First-principles data

Calculations on the band of the O-H stretch of hydrogen-bonded OH bonded to Si (one mode per cell) at the reacting site after the step O-H* + (O)2Hf(NEtMe)2* → (O)3Hf(NEtMe)* + HNEtMe (earlier: Hf(NEtMe)4 binds at O-H and loses NEtMe as HNEtMe, then the grafted group loses NEtMe as HNEtMe to another O-H) on amorphous SiO2 with 4.1 OH per nm² (1.5 nm² cell) with r2SCAN+rVV10 (remark: such values missed their lab check in r2SCAN+rVV10; one small patch, and a learned potential made the glass; the product may have lower forms; rough for a hydrogen-bonded group) yield an anharmonic vibrational frequency in the Morse approximation of 3365 cm-1.
Calculations on the band of the O-H stretch of weakly hydrogen-bonded OH bonded to two Al (one mode per cell) at the reacting site after the step O-H* + MoOCl4 → O-MoOCl3* + HCl on hydroxylated α-Al2O3(0001) slab bearing 15.3 bridging OH per square nanometer of surface (in-plane cell area of 1.4 nm²) with r2SCAN+rVV10 (remark: such values missed their lab check in r2SCAN+rVV10; the product may have lower forms; rough for a hydrogen-bonded group) yield an anharmonic vibrational frequency in the Morse approximation of 3506 cm-1.